Calculated properties

optB88-vdW predicts that thoreaulite (SnTa2O6) has a calculated direct band gap of 2.285 eV.